Simulation summary

B-tantala, Mo_i
functional: DD-RSH-CAM
nearest-neighbour Mo–O distance, charge state 0: 2.10 angstrom

wurtzite gallium nitride (space group P6_3mc), Mo_Ga, q = +3, without phonon-carrier scattering, orientational average
functional: PBEsol (partly with r²SCAN force constants) + T-matrix and Boltzmann transport
remark: the same calculation in r2SCAN missed its lab check on dopants that give free carriers; the defect's scattering is probably a little low; from a small supercell, whose images affect the defect strongly
defect concentration nd that lowers κL by 10% at room temperature: 5.7e+18 cm⁻³
defect concentration nd that lowers κL by 50% at room temperature: 1.1e+20 cm⁻³

removal of N2 from gaseous Rh(CO)(N2) to leave Rh(CO)
functional: CCSD(T)//ωB97X-D3(BJ)
remark: not checked against measurements; some of this molecule's thresholds have a large triples correction
bond cleavage energy at 0 K: 0.84 eV

amorphous InGaZnO4, O atom (bonded to 2 In and 2 Zn; 2.70 Å from the defect) at an O vacancy (charge 0; the missing O was bonded to 3 In and 1 Zn; nearest metals Zn at 1.6 Å, In at 1.6 Å, In at 2.3 Å, In at 2.5 Å and Ga at 3.6 Å)
functional: r²SCAN
remark: not checked against measurements; a learned potential made the glass; with the core hole its sign may differ
O 1s XPS binding energy shift (initial-state approximation) referenced to the mean of all O sites in the defect-free film: 0.54 eV
O 1s binding energy shift in the initial-state approximation, relative to the same atom without the defect: 0.18 eV

polar o-HfO2 with 6.25% of the cations replaced by Er and 1.56% of the O sites left vacant as compensation, one Hf30Er2O63 quasi-random supercell as a single-domain (111) film, equibiaxial strain of 0%, Voigt axes set with 1 on the long axis and 3 on the polarization vector counted from the fluorite structure
functional: LDA
remark: not checked against measurements
piezoelectric charge constant d33,f of a clamped film, perpendicular to the film plane: -1.32 pm/V

an isolated pair of neutral Be and Ba atoms, lowest electronic state found, relative to the separate atoms
functional: scalar-relativistic ωB97M-V
remark: not checked against measurements
potential energy of interaction with the atoms 0.125 Å apart: 10146.9 eV
potential energy of interaction with the atoms 0.15 Å apart: 7409.6 eV
potential energy of interaction with the atoms 0.2 Å apart: 4335.9 eV
potential energy of interaction with the atoms 0.25 Å apart: 2710.9 eV
potential energy of interaction with the atoms 0.3 Å apart: 1792.6 eV
potential energy of interaction with the atoms 0.35 Å apart: 1250.0 eV

Si(111) covered by 1 ML H (one per top Si atom), etch step (*Si)SiH2Cl + HF(g) → *SiH + SiH2ClF(g) (HF breaking the last Si-Si back bond), periodic surface cell, 1.15 nm² in area
functional: HSE06-D3(BJ)//r²SCAN+rVV10
remark: not checked against measurements
ΔE_ads before reaction (negative if bound): -0.23 eV
reaction energy from the separated reactants to the separated products: -0.78 eV
energy of reaction from the isolated reactants to the adsorbed products, without desorption: -1.03 eV
desorption energy (E_des) of the gas-phase product: 0.26 eV

copper dialuminide (CuAl2) (space group I4/mcm), O_i, theta phase, supercell of 96 atoms when defect-free
functional: r²SCAN
remark: not checked against measurements
site preference energy (by which it's more stable than O off-centre on a vacant Al site, in the Al-rich limit): 1.06 eV
site preference energy (by which it's more stable than O off-centre on a vacant Cu site, in the Al-rich limit): 0.55 eV